DFT results

1. FeRh₄ZnPb₂ (P4/mmm): GGA-PBEsol atomic volume 15 Å^3/atom
2. LaZrNbN3 (P21/m): PET-OMAD-S (machine-learned potential) atomic volume 13 Å^3/atom
3. Cd₂OSe (I4̄2d): r²SCAN atomic volume 22 Å^3/atom
4. Sn2Ge2SeTe3 (Cm): GGA-PBEsol atomic volume 27 Å^3/atom